{"compound": "amorphous InGaZnO4 (cooled at 3 K/ps)", "system": "In atom (bonded to 6 O; 2.85 Å from the defect) at interstitial H (charge +1; as a hydroxyl; nearest metals Ga at 2.3 Å, In at 2.5 Å, In at 2.8 Å, In at 3.1 Å and Zn at 3.2 Å)", "method": "r2SCAN meta-GGA", "remark": "not checked against measurements; a learned potential made the glass; without the cell's charged background, about 0.2 eV higher per unit of positive charge; with the core hole its sign may differ", "In 1s binding energy shift in the initial-state approximation, relative to the In mean in the pristine film [eV]": 0.06, "change in the atom's initial-state In 1s binding energy on introducing the defect [eV]": 0.00}
{"compound": "amorphous oxide with a metal composition of In:Ga:Zn = 10:1:1", "system": "In atom (bonded to 6 O; 3.84 Å from the defect) at an O vacancy holding one H (charge -1; as H on metal; the missing O was bonded to 3 In; nearest metals Ga at 1.6 Å, In at 2.1 Å, In at 2.1 Å, In at 2.2 Å and In at 3.9 Å)", "method": "r2SCAN meta-GGA", "remark": "not checked against measurements; a learned potential made the glass; it may ionize in a larger cell; metals trap two of the electrons, and in HSE06 such forms are almost never as stable as charge +1; without the cell's charged background, about 0.2 eV higher per unit of positive charge; with the core hole its sign may differ", "In 1s binding energy shift in the initial-state approximation, relative to the In mean in the pristine film [eV]": -0.04, "change in the atom's initial-state In 1s binding energy on introducing the defect [eV]": -0.06}
{"compound": "amorphous oxide with a metal composition of In:Ga:Zn = 3:1:2", "system": "In atom (bonded to 5 O; to 6 O without the defect; 2.60 Å from the defect) at an O vacancy (charge +2; the missing O was bonded to 1 In, 1 Ga and 2 Zn; nearest metals Zn at 2.0 Å, Zn at 2.3 Å, In at 2.6 Å, Ga at 2.6 Å and In at 3.3 Å)", "method": "r2SCAN meta-GGA", "remark": "not checked against measurements; a learned potential made the glass; without the cell's charged background, about 0.2 eV higher per unit of positive charge; with the core hole its sign may differ", "In 1s binding energy shift in the initial-state approximation, relative to the In mean in the pristine film [eV]": 0.32, "change in the atom's initial-state In 1s binding energy on introducing the defect [eV]": 0.35}
{"compound": "amorphous In-Ga-Zn oxide (In:Ga:Zn = 4:1:1)", "system": "In atom (bonded to 5 O; to 4 O without the defect; 3.89 Å from the defect) at an O vacancy holding two H (charge +2; as one H on metal and a hydroxyl; the missing O was bonded to 4 In; nearest metals In at 2.1 Å, In at 2.2 Å, In at 2.3 Å, In at 2.7 Å and In at 3.6 Å)", "method": "r2SCAN meta-GGA", "remark": "not checked against measurements; a learned potential made the glass; includes a lasting rearrangement of the glass; without the cell's charged background, about 0.2 eV higher per unit of positive charge; with the core hole its sign may differ", "In 1s binding energy shift in the initial-state approximation, relative to the In mean in the pristine film [eV]": -0.20, "change in the atom's initial-state In 1s binding energy on introducing the defect [eV]": -0.16}